Simulation summary

monoclinic S4Se2VZr2 (C2/m) | r2SCAN (remark: doubtful: it includes the strain energy of another functional's geometry) | excess enthalpy over a mechanical mixture of P-31m VZr2S6 and P-31m VZr2Se6 -1.266 meV/atom